With HSE, we obtain for Fe substituting for Ni (12-fold site) in ZrNi5Si in P4/mmm (1 in 20) a density of states within about 0.4 eV of the Fermi level of 0.141 states/eV per atom.
Calculations on Pt substituting for Fe in Co2FeAl in Fm-3m (1 in 8) with r²SCAN yield a density of states within about 0.4 eV of the Fermi level of 0.380 states/eV per atom, a spin polarisation near the Fermi level of -5.13 %, a net spin moment of the cell of 38.07 μB and a largest spin moment on one atom of 2.889 μB.
With mBEEF, we obtain for W substituting for Ta in K3ScTa2O9 in P-3m1 (25% W) a density of states within about 0.4 eV of the Fermi level of 0.493 states/eV per atom.
Calculations on Ru2MgGe2 in No. 127 with r²SCAN yield a density of states within about 0.4 eV of the Fermi level of 0.355 states/eV per atom.
Calculations on a copper-on-niobium substitution (Cu_Nb) in Nb2C in No. 164 (site fraction 1/18) with SG4 yield a density of states within about 0.4 eV of the Fermi level of 0.476 states/eV per atom.
Calculations on Ga4ZnIr in No. 140 with DFT-LDA yield a density of states within about 0.4 eV of the Fermi level of 0.425 states/eV per atom.
With GGA-PBEsol, we obtain for an yttrium-on-barium substitution (Y_Ba) (14-fold site) in Al5InSrBa4 in No. 187 (site fraction 1/12) a density of states within about 0.4 eV of the Fermi level of 0.652 states/eV per atom.
With DFT-LDA, we obtain for a neutral Ag-on-P antisite (site 1 of 3) in Sr2AgCu3P4 in P-4m2 (30-atom cell) a density of states within about 0.4 eV of the Fermi level of 0.307 states/eV per atom.
Calculations on a neutral vacancy on the yttrium sublattice (V_Y) in AlYGe in No. 139 (periodic cell with 30 atoms) with optB88-vdW yield a density of states within about 0.4 eV of the Fermi level of 0.402 states/eV per atom.
Calculations on a neutral H interstitial in LaCu5 in F-43m (24-atom cell) with DFT-LDA yield a density of states within about 0.4 eV of the Fermi level of 0.424 states/eV per atom.
Calculations on Hf8CN5 in No. 1 with r²SCAN yield a density of states within about 0.4 eV of the Fermi level of 0.449 states/eV per atom.
Calculations on a neutral W vacancy in Ti2WCu in P4/mmm (32-atom cell) with GGA-PBEsol yield a density of states within about 0.4 eV of the Fermi level of 1.036 states/eV per atom.
Calculations on a zinc-on-aluminum substitution (Zn_Al) in Al2Ga2Sr3 in No. 12 (site fraction 1/8) with r²SCAN yield a density of states within about 0.4 eV of the Fermi level of 0.601 states/eV per atom.
With HSE, we obtain for a neutral Cu vacancy (next to 12 Cu) in Cu7Al in Fm-3m (32-atom cell) a density of states within about 0.4 eV of the Fermi level of 0.225 states/eV per atom.
Calculations on a bismuth-on-palladium substitution (Bi_Pd) in kotulskite (PdTe) in No. 194 (6.25% Bi substitution) with SCAN yield a density of states within about 0.4 eV of the Fermi level of 0.511 states/eV per atom.
Calculations on a neutral tantalum-on-silicon antisite (Ta_Si) in TaSiC2 in No. 160 (periodic cell with 28 atoms) with LAK yield a density of states within about 0.4 eV of the Fermi level of 0.292 states/eV per atom.
Calculations on In3Au13 in No. 187 with r²SCAN (remark: doubtful) yield a density of states within about 0.4 eV of the Fermi level of 0.275 states/eV per atom.
With rVV10, we obtain for a neutral niobium-on-ruthenium antisite (Nb_Ru) (8-fold site) in AlRu3Nb2 in No. 123 (periodic cell with 24 atoms) a density of states within about 0.4 eV of the Fermi level of 0.556 states/eV per atom.
With HSE, we obtain for a neutral vacancy on the hafnium sublattice (V_Hf) (site 1 of 2) in TiZr2Hf2N5 in No. 107 (periodic cell with 50 atoms) a density of states within about 0.4 eV of the Fermi level of 0.273 states/eV per atom.
Calculations on Fe16ReCo15 in No. 225 with WC yield a density of states within about 0.4 eV of the Fermi level of 0.934 states/eV per atom, a spin polarisation near the Fermi level of -53.06 % and a largest spin moment on one atom of 2.800 μB.
Calculations on a scandium-on-tantalum substitution (Sc_Ta) in MoW4Ta in No. 11 (site fraction 1/4) with r2SCAN-L yield a density of states within about 0.4 eV of the Fermi level of 0.463 states/eV per atom.
With GGA-PBEsol, we obtain for a neutral vacancy on the cobalt sublattice (V_Co) in GaCo2Cr in No. 123 (periodic cell with 32 atoms) a density of states within about 0.4 eV of the Fermi level of 0.903 states/eV per atom.
With r²SCAN, we obtain for Ni substituting for Co in CoWP2 in P63/mmc (1 in 8) a density of states within about 0.4 eV of the Fermi level of 0.370 states/eV per atom.
Calculations on a neutral vacancy on the indium sublattice (V_In) in InPd2O4 in No. 88 (periodic cell with 28 atoms) with HSE yield a density of states within about 0.4 eV of the Fermi level of 0.408 states/eV per atom.
Calculations on In2Ti5Ta in No. 139 with HSE yield a density of states within about 0.4 eV of the Fermi level of 0.776 states/eV per atom and an energy of mixing from Ti3In and Ta3In in the P4/mmm structure of -36.89 meV/atom.
Calculations on CdPdMnTi in No. 47 with r²SCAN (remark: doubtful) yield a density of states within about 0.4 eV of the Fermi level of 0.685 states/eV per atom, a spin polarisation near the Fermi level of -27.54 % and a largest spin moment on one atom of 3.714 μB.
Calculations on a neutral vacancy on the nickel sublattice (V_Ni) (12-fold site) in Ni6HfSi4 in No. 187 (periodic cell with 33 atoms) with HSE12s (remark: doubtful: the average over energy may be far from the value at the Fermi level itself, and can even change the other way) yield a density of states within about 0.4 eV of the Fermi level of 0.350 states/eV per atom.
With GGA-PBEsol, we obtain for Li substituting for Zn in Ba2PtCuZn6 in R-3m (1 in 18) a density of states within about 0.4 eV of the Fermi level of 0.516 states/eV per atom.
Calculations on Sn2In6AgAu7 in No. 25 with HSE yield a density of states within about 0.4 eV of the Fermi level of 0.276 states/eV per atom.
With HSE, we obtain for a neutral native germanium interstitial (Ge_i) in NbGeAs in No. 129 (periodic cell with 24 atoms) a density of states within about 0.4 eV of the Fermi level of 0.295 states/eV per atom.
With r²SCAN, we obtain for F substituting for O in CdO in Fm-3m (1 in 16) a density of states within about 0.4 eV of the Fermi level of 0.036 states/eV per atom.
With r²SCAN, we obtain for Si substituting for Ge (8-fold site) in CaZn4Ge3 in P4/mmm (1 in 12) a density of states within about 0.4 eV of the Fermi level of 0.174 states/eV per atom.